calcium aluminum titanium nitride (CaAlTiN3) [P21, monoclinic], (101) surface
functional: DFT (r2SCAN)
surface energy: 1.7 J/m²

Cs4HgCdSn2 intermetallic [P42/m, tetragonal], (001) surface
functional: r2SCAN+rVV10
surface energy: 0.2 J/m²

K4ZnO3 [Cc], (10-1) surface
functional: DFT (r2SCAN)
remark: perhaps lowered by a distortion
surface energy: 0.3 J/m²

hafnium niobium oxide (HfNb12O29) [I-4m2, tetragonal], (101) surface
functional: DFT (r2SCAN)
surface energy: 1.0 J/m²

ordered ReGe0.5Si0.5 [P-6m2, hexagonal], (11-24) surface
functional: DFT (r2SCAN)
surface energy: 2.2 J/m²

thallium strontium titanium sulfide (Tl2SrTiS4) [P21212, orthorhombic], (021) surface
functional: r2SCAN+rVV10
surface energy: 0.4 J/m²

Fe4RuSi5 [P4/mmm], (112) surface, no spin
functional: DFT (r2SCAN)
surface energy: 2.0 J/m²

calcium lutetium hafnium nitride (CaLuHf2N4) [Imma, orthorhombic], (001) surface
functional: DFT (r2SCAN)
surface energy: 1.3 J/m²

monoclinic molybdenum dioxide, (10-2) surface
functional: DFT (r2SCAN)
surface energy: 1.8 J/m²

ordered MgSe0.75S0.25 [R3m, rhombohedral], (10-17) surface
functional: r2SCAN+rVV10
surface energy: 0.7 J/m²

rubidium barium oxide (RbBa3O2) [P21/m, monoclinic], (10-1) surface
functional: DFT (r2SCAN)
surface energy: 0.1 J/m²

ordered Sn0.5Ge0.5S [Pmc21, orthorhombic], (001) surface
functional: r2SCAN+rVV10
surface energy: 0.3 J/m²

rubidium tellurite (Rb2TeO3) [P-3, trigonal], (11-22) surface
functional: DFT (r2SCAN)
remark: perhaps lowered by a distortion
surface energy: 0.3 J/m²

Si5C6 [R-3c, rhombohedral], (11-23) surface
functional: DFT (r2SCAN)
remark: may be polar
surface energy: 2.7 J/m²

manganese aluminum silicide (Mn6AlSi) [P4/mmm, tetragonal], (113) surface
functional: DFT (r2SCAN)
surface energy: 2.0 J/m²

scandium gallium oxide (Sc3GaO6) [R-3, rhombohedral], (0001) surface
functional: DFT (r2SCAN)
surface energy: 1.6 J/m²